Calculated properties

| crystal | symmetry | method | result |
|---|---|---|---|
| orthorhombic LaNi4Pt | Cmmm | r2SCAN meta-GGA | magnetic moment at the La site -0.07 μB; magnetic moment at the Pt site 0.13 μB |
| cubic WFe4Pd | F-43m | r2SCAN meta-GGA | magnetic moment at the W site -1.08 μB; magnetic moment at the Fe site 2.51 μB; magnetic moment at the Pd site 0.11 μB |
| cubic Ba2InRhO6 | Fm-3m | r2SCAN meta-GGA | magnetic moment at the Rh site 0.89 μB; magnetic moment at the O site 0.14 μB |
| HfW2Fe9 | R-3m | r2SCAN meta-GGA | magnetic moment at the Hf site -0.38 μB; magnetic moment at the W site -0.13 μB |